Calculated properties

formula  symmetry  functional  ΔEf [eV per atom]
SrAl2S4  Cccm  OFR2  -1.59
tetragonal RhRuHf₂  P4/mmm  DFT-r2SCAN  -0.90
monoclinic ordered ZrMo₀.₂₅W₀.₇₅Si  C2/m  PET-MAD-S 1.6 (machine-learned potential)  -0.63
hexagonal Ni₂ZrSi  P6₃/mmc  MACE-MPA-0 (machine-learned potential)  -0.76